Within DFT (r2SCAN), TiMn2 (I4/mmm) (no spin) is found to have a compression modulus of 226 GPa.